Simulation summary

When Li3ErAs2 [P-3m1] is calculated with r²SCAN, the mean Bader basin volume (Li) is 3.5 Å³, the mean Bader basin volume (Er) is 16.4 Å³ and the mean Bader basin volume (As) is 37.8 Å³. When Ba2AuZn3Al4 [P-4m2] is calculated with r²SCAN, the mean Bader basin volume (Ba) is 26.3 Å³, the mean Bader basin volume (Au) is 31.7 Å³, the mean Bader basin volume (Zn) is 24.0 Å³ and the mean Bader basin volume (Al) is 17.5 Å³.